{"compound": "orthorhombic strontium stannate (SrSnO3)", "space_group": "Cmcm", "system": "strontium interstitial (Sr_{i})", "method": "DFT-HSE06", "remark": "further charges may be stable", "(2+/0) CTL above the VBM [eV]": 3.47, "(2+/0) CTL below the CBM [eV]": 0.66}
{"compound": "tetragonal AlCu2BS4", "space_group": "I-4", "system": "hydrogen interstitial (H_{i})", "method": "DFT-HSE06", "(+/-) CTL above the VBM [eV]": 1.17, "(+/-) CTL below the CBM [eV]": 1.84}
{"compound": "monoclinic Ho3PrS6", "space_group": "P21/m", "system": "hydrogen interstitial (H_{i})", "method": "DFT-HSE06", "remark": "4f levels left out", "(+/-) CTL above the VBM [eV]": 1.43, "(+/-) CTL below the CBM [eV]": 0.35}
{"compound": "m-hafnium oxide", "system": "complex formed by substitutional scandium on the hafnium site and substitutional calcium on the hafnium site (ScHf–CaHf)", "method": "DFT-HSE06", "remark": "the host may rearrange around Ca_Hf–Sc_Hf(-1)", "(-/3-) CTL above the VBM [eV]": 1.63, "(-/3-) CTL below the CBM [eV]": 4.06}
{"compound": "Cu2CdSiTe2Se2", "space_group": "Fmm2", "system": "Al on Si's site", "method": "DFT-HSE06", "acceptor ionization energy (0/-) [eV]": 0.04, "(0/-) CTL below the CBM [eV]": 1.14}
{"compound": "Ba3In2P4", "space_group": "C2/c", "system": "interstitial H", "method": "DD-RSH-CAM", "(+/-) CTL above the VBM [eV]": 0.90, "(+/-) CTL below the CBM [eV]": 1.02}
{"compound": "orthorhombic rubidium cadmium chloride (RbCdCl3)", "space_group": "Pnma", "system": "substitutional thulium on the cadmium site (TmCd)", "method": "DD-RSH-CAM", "remark": "further charges may be stable; 4f levels left out", "(+/-) CTL above the VBM [eV]": 6.06, "(+/-) CTL below the CBM [eV]": 1.00}
{"compound": "rhombohedral aluminum carbide", "space_group": "R-3m", "system": "carbon-on-aluminum antisite defect (CAl), site 6c at 0 0 0.13", "method": "DD-RSH-CAM", "(+/0) CTL above the VBM [eV]": 2.04, "donor ionization energy (+/0) [eV]": 0.27}